Simulation summary

crystal, theory, remark, energy of substitutional Ta relative to the lowest-energy Ta configuration there [eV], ΔE of the Ta interstitial or interstitialcy vs. the most stable Ta configuration there [eV]
GB diffusion of Ta in bcc Mo (along the Σ5(210)[001] STGB), RPBE, the same calculation in r2SCAN missed its lab check, 0.00, 1.92